[HSE06 ΔSCF on r2SCAN+rVV10 geometries] Si₃N₄ (amorphous, 4.3 NH₂ + 4.3 NH per nm²), C atom (in CH3O3S; bonded to 3 H and S) of reacted MeSO3H (split into CH3O3S (on Si) and H (on N)), 0.86 nm⁻² coverage (remark: not checked against measurements; one small patch, and a learned potential made the glass; the surface is metastable, as it has a lower form; other products may be lower): C 1s core-level shift relative to C bonded to 3 H and S in gas-phase MeSO3H = -1.42 eV
[r2SCAN ΔSCF on r2SCAN+rVV10 geometries] bare Mo(110), C atom (in C5MoO5; bonded to O and Mo, and to 3 Mo of the surface; one of 3 alike) of the adsorbed product of the step Mo(CO)6 → Mo(CO)5* + CO*, coverage 0.89 per nm² (remark: not checked against measurements; the product may have lower forms): chemical shift ΔEb of the C 1s photoelectron line after adding the work function of the surface without adsorbates, taking C attached to O and Mo in gas-phase Mo hexacarbonyl as zero = -4.20 eV, initial-state part of the C 1s shift (relative to C bonded to O and Mo in gaseous hexacarbonylmolybdenum, after adding the adsorbate-free surface's work function) = -0.72 eV, final-state (screening) part of the C 1s shift (relative to C bonded to O and Mo in gaseous hexacarbonylmolybdenum, after adding the adsorbate-free surface's work function) = -3.48 eV
[PBEsol ΔSCF on r2SCAN+rVV10 geometries] W(110) (clean surface), C atom (bonded to 3 F and C; C-F 1.33 to 1.39 Å, C-C 1.50 Å) of intact adsorbed hexafluoroacetylacetone (enol), 0.88 nm⁻² coverage (remark: not checked against measurements): core-level C 1s binding-energy shift (relative to C bonded to 3 F and C in gaseous Hhfac, 1.34, 1.34, 1.34 and 1.52 Å from its heavy neighbours, after adding the adsorbate-free surface's work function) = -2.49 eV
[HSE06 ΔSCF on r2SCAN+rVV10 geometries] α-cristobalite SiO2(101) with 2.4 OSiMe3 and 2.4 OH per nm², C atom (in a molecule with no bond to the surface; bonded to H and 2 C) of intact adsorbed acetylacetone (enol), coverage 0.61 per nm² (remark: not checked against measurements; one of several forms of this termination; at best metastable, as a reacted form is lower): C 1s binding energy shift relative to C bonded to H and 2 C in gas-phase acetylacetone = -0.33 eV
[HSE06 ΔSCF on r2SCAN+rVV10 geometries] bare, unpassivated (1̄11) surface of the monoclinic polymorph of HfO₂, C atom (in C9H24HfN3; bonded to 3 H and C; C-C 1.52 Å) of the adsorbed product of the step Hf(NEtMe)4 → Hf(NEtMe)3* + NEtMe*, 0.76 nm⁻² coverage (remark: not checked against measurements; the product may have lower forms): shift in C 1s binding energy from that of C bonded to 3 H and another C in tetrakis(ethylmethylamino)hafnium vapour = 0.07 eV
[PBEsol ΔSCF on r2SCAN+rVV10 geometries] Ir(111) (clean surface), C atom (bonded to 3 H and Pt; C-Pt 2.03 Å; one of 2 alike) of intact adsorbed Pt(MeCp)Me3, 0.98 nm⁻² coverage (remark: not checked against measurements; a charge-transfer final state, so the main line may lie higher): C 1s CLS vs. C bonded to 3 H and Pt in gaseous (CH3C5H4)Pt(CH3)3, aligned to the vacuum level by adding the adsorbate-free slab's work function = 0.59 eV
[r2SCAN ΔSCF on r2SCAN+rVV10 geometries] pristine GaN(101̄0), C atom (bonded to 2 H, O and C) of intact adsorbed EtOH, 1.01 nm⁻² coverage (remark: not checked against measurements; at best metastable, as a reacted form is lower): core-level C 1s binding-energy shift (relative to C bonded to 2 H, O and C in gaseous EtOH) = -0.74 eV, initial-state part of the C 1s shift (relative to C bonded to 2 H, O and C in gaseous EtOH) = 0.93 eV, final-state (screening) part of the C 1s shift (relative to C bonded to 2 H, O and C in gaseous EtOH) = -1.67 eV
[RPBE ΔSCF on r2SCAN+rVV10 geometries] Rh(111) (clean surface), C atom (bonded to 2 H and 2 C) of intact adsorbed EtCOOH, 1.01 nm⁻² coverage (remark: not checked against measurements; the hole is probably overscreened in this small cell; a charge-transfer final state, so the main line may lie higher): core-level C 1s binding-energy shift (relative to C bonded to 2 H and 2 C in gaseous EtCOOH, after adding the adsorbate-free surface's work function) = -0.51 eV